Y$_{2}$CdSe$_{4}$ (#156), 50% unlike-species pairs, P3m1 ordering by MACE-MPA-0+D3(BJ) (machine-learned potential) => volume per atom 33.6 A^3/atom
KAuO$_{2}$ (#63), -2% uniaxial deformation along [001] by DFT (PBE) => longest K–neighbour distance in the first coordination sphere 2.902 Å, average transverse strain 0.599 %
SiZrTa$_{2}$O$_{8}$ (#115) by MACE-MPA-0 (machine-learned potential) => lowest optical phonon frequency at Γ (imaginary shown as negative) -183.3 cm-1
In3GaS6 (R3) by PET-OMAD-S+D3(BJ) (machine-learned potential) => Voigt–Reuss–Hill shear modulus 27.82 GPa, aggregate Young's modulus Y (VRH) 75.34 GPa, elastic constant C$_{11}$ 138.5 GPa, elastic constant C$_{12}$ 77.03 GPa, elastic constant C$_{13}$ 57.27 GPa, elastic constant C$_{33}$ 121.4 GPa